W4Cr5 (110) (No. 139), 12.6 Å thick film | r2SCAN+rVV10 | work function: 5.02 eV